Computed values

In the lab, unstrained Sb (rhombohedral, R-3m) shows a resistivity of 39.1 μΩ cm (273 K). When rhombohedral Sb in R-3m (-2% biaxial strain in the (0001) plane) is calculated with DFT-PBEsol, the bulk resistivity at room temperature is 40.1 micro-ohm cm.
We ran GW (G0W0 from PBEsol) on antiperovskite K₃OI (under 6 GPa pressure) and found that its computed Eg^dir is 3.067 eV.